Simulation summary

| formula | symmetry | case | theory | remark | result |
|---|---|---|---|---|---|
| hafnon (HfO4Si) | - | (H_i–Si_Hf) defect complex, charge 0, spin 1/2, about C1 symmetry, nucleus: Si with 3 O at 1.68 to 1.74 Å, part of the defect and with the most spin | HSE06 | this charge is never the stable one | ∫(ρ↑ − ρ↓) dV over the atom's Voronoi cell 0.556 electrons; PAW-sphere s spin population of the atom 0.216 electrons; site-projected net spin of p character (PAW sphere) 0.165 electrons; integrated d spin density inside the atomic PAW sphere 0.008 electrons |
| bare monoclinic ZrO2(001) | - | ordered monolayer of the amine C10H6F17N (R-NH2 → RNH2*, R = 1H,1H,2H,2H-perfluorodecyl) | BEEF-vdW on rev-vdW-DF2 geometries | not checked against measurements; the surface may rebuild to a lower form; a small difference, which magnifies errors; at one density or more, includes a rearrangement of the surface | grafting energy per additional molecule between grafting densities of 1.86 and 2.48 nm⁻² (negative = favourable) -2.2 eV; grafting energy per additional molecule between grafting densities of 2.48 and 3.73 nm⁻² (negative = favourable) -1.8 eV |
| polar orthorhombic (Pca21) Hf0.5Zr0.5O2 with Al on 6.25% of the cation sites, Ti on 3.12% of the cation sites and compensating vacancies on 1.56% of the O sites | - | stress-free, one quasi-random Zr15Hf14Al2TiO63 cell, single domain, axis 1 the long one and 3 along the polarization as counted from fluorite | LDA | not checked against measurements; uncertain, as one strain is very soft | piezoelectric coefficient d33 -2.2 pm/V; piezoelectric coefficient d31 -1.4 pm/V; piezoelectric coefficient d32 -2.4 pm/V; piezoelectric coefficient d15 -1.7 pm/V; piezoelectric coefficient d24 13.5 pm/V |
| amorphous InGaZnO_x (In/Ga/Zn molar ratio 4/1/1) | - | O atom (bonded to 2 In and 1 Zn at 1.94 to 2.13 Å), defect-free, melt-quenched sample 5 | r2SCAN | such values missed their lab check; a learned potential made the glass; the sign means little, as η is near 1 | ¹⁷O quadrupole coupling constant (C_Q) 4.82 MHz; electric field gradient asymmetry parameter 0.97 |
| α-cristobalite SiO2(101) with 4.9 single Si-OH groups per nm² | - | reaction O-H* + Cu(hfac)2 → O-Cu(hfac)* + Hhfac (first ligand exchange), surface supercell of 1.63 nm² | HSE06-D3(BJ)//r2SCAN+rVV10 | r2SCAN+rVV10 missed its lab check on barriers; the saddle may be that of another motion | effective energy barrier including the desorption step (largest climb from any state to any later state) 1.51 eV |
| cubic diamond (C) | - | Cd_C, total magnetization (μB): 2 for q = 0, 1 for q = -1 | HISS | this method missed its lab check | E(0/-) - E_VBM 2.85 eV; E_CBM - E(0/-) 3.17 eV |
| amorphous InGaZnO_x (In/Ga/Zn molar ratio 3/1/1) | - | O atom (bonded to 2 In and 1 Ga; 2.95 Å from the defect) at an O vacancy holding two H (charge +2; as one H on metal and a hydroxyl; the missing O was bonded to 3 In and 1 Zn; nearest metals In at 2.1 Å, In at 2.2 Å, Zn at 2.7 Å, In at 2.7 Å and Zn at 2.9 Å) | r2SCAN | such values missed their lab check; a learned potential made the glass; the sign means little, as η is near 1 | ¹⁷O quadrupole coupling constant (C_Q) -3.69 MHz; electric field gradient asymmetry parameter 0.92 |
| the reaction Si2H6* → SiH3SiH2* + H* on Mo(110) precovered with 3.6 Br per nm² | - | 1.12 nm² cell | harmonic transition-state theory on r2SCAN+rVV10//rev-vdW-DF2 | the same calculation in rev-vdW-DF2 missed its lab check on clean surfaces' barriers; an adsorbate has partly split; it may split as it lands; may be too fast, as any rise to the separated fragments isn't counted; a reactant or product has no intact minimum; further bonds break past the saddle | log₁₀ of the forward rate constant kf (s⁻¹) at 200 °C 13.0; log₁₀ of the forward rate constant kf (s⁻¹) at 300 °C 13.1; log₁₀ of the forward rate constant kf (s⁻¹) at 400 °C 13.1 |
| In2O3 with an amorphous structure | - | O atom (bonded to 3 In; 2.61 Å from the defect) at interstitial H (charge +1; as a hydroxyl; nearest metals In at 2.6 Å, In at 2.6 Å, In at 2.6 Å, In at 2.7 Å and In at 2.8 Å) | r2SCAN | not checked against measurements; a learned potential made the glass; without the cell's charged background, about 0.2 eV higher per unit of positive charge; with the core hole its sign may differ | initial-state O 1s core-level shift (CLS) from the mean O binding energy in the defect-free film 0.05 eV; defect-induced initial-state shift in the O 1s binding energy of the same atom 0.18 eV |
| gas-phase ion-pair formation e⁻ + SnMe2(tBu) → SnMe2⁻ + tBu⁺ + e⁻ | - | - | CCSD(T)//ωB97X-D3(BJ) | not checked against measurements | thermochemical onset at 0 K 7.40 eV |
| Ruddlesden-Popper Sr5Ti4O13 with 1 Ti replaced by Hf per 2 formula units | - | relaxed to zero stress, space group C2, axes of the undistorted Ruddlesden-Popper cell, a ≤ b | r2SCAN+rVV10 | not checked against measurements | lattice parameter a 3.907 angstrom; lattice constant b 3.907 angstrom; c-axis lattice constant 36.177 angstrom; V per formula unit 276.17 Å^3; average M–X–M angle between connected octahedra 174.1 ° |
| hexagonal La2O3 | P-3m1 | (N_O–Al_La) defect complex, charge +4, at a 4-fold site of O, C1 symmetry, local vibrational mode: the 2nd highest of 6, an asymmetric O-N-O stretch | PBEsol at r2SCAN's lattice | its lab check passed, but had no case like this | harmonic frequency 949 cm-1 |